Computed values

1. Cu_Ni substitutional defect at the (111) twin boundary of MnP-type NiSi, 0.88 solute atoms per nm²: DFT (PBEsol) (remark: not checked against measurements) segregation energy at the most favourable site relative to the corresponding bulk NiSi site, negative if bound -0.52 eV